Calculated properties

PBEsol run on Fe2SiP (space group Pmc21) finished: formation energy from the elements = -0.63 eV/atom
r2SCAN+D3(BJ) run on CsAuO (space group Cmcm) finished: formation energy from the elements = -0.91 eV/atom